Calculations on W₂IrPt in Pmmm with GGA-PBEsol yield an energy relative to the Pmm2 phase of 41.21 meV per atom, a Poisson's ratio (Hill) of 0.263, a longitudinal sound velocity v_l (polycrystalline) of 5.333 km s⁻¹, a transverse elastic wave velocity in the polycrystal of 3.023 km s⁻¹ and a Debye temperature derived from elastic moduli of 406.8 K.